{"compound": "non-crystalline SiO₂ with 4.1 surface OH groups per square nanometer", "system": "MoO2Cl2 adsorbed on a full inhibitor layer of butyltrihydroxysilane (bound by Si(nBu)(OH)3 + H* → SiC4H11O2* + H2O; 2.8 per nm²), 1.45 nm² surface unit cell", "method": "r2SCAN+rVV10", "remark": "not checked against measurements; one patch of a glass that a learned potential made; the slab has a lower form", "non-dissociative adsorption energy (negative if bound) [eV]": -1.06}